First-principles data

Formula, Case, Functional, Remark, Result
single interstitial Mn atom in a-Al₂O₃, "charge +3, Fermi level at mid-gap, mean over cells' lowest sites", r2SCAN, not checked against measurements; a learned potential made the glass; the glass settled further in some cells, formation energy in the Mn-rich limit (bulk Mn reference) 1.46 eV; solution energy relative to an isolated Mn atom -1.77 eV
amorphous 1:4:1 indium-gallium-zinc oxide, "Zn atom (bonded to 4 O; to 5 O without the defect; 2.71 Å from the defect) at an O vacancy holding one H (charge +1; as H on metal; the missing O was bonded to 2 Ga and 1 Zn; nearest metals Ga at 1.7 Å, Ga at 2.2 Å, Zn at 2.7 Å, Ga at 2.9 Å and Ga at 3.5 Å)", r2SCAN, such values missed their lab check; a learned potential made the glass, zinc-67 quadrupolar coupling C_Q 26.5 MHz; EFG asymmetry parameter η 0.57